DFT results

Within PET-OMat-S (machine-learned potential), ZnInGaSe3Te (P1) (P1 order with 50% unlike pairs) is found to have a configurational energy relative to the ordered P1 structure containing 100% unlike pairs of 10.76 meV/atom.